Computed values

Calculations on the Sr₄HfIr₂TaO₁₂ (11̄2) surface (space group P1̄) with DFT (r2SCAN) yield a work function φ of 4.6 eV.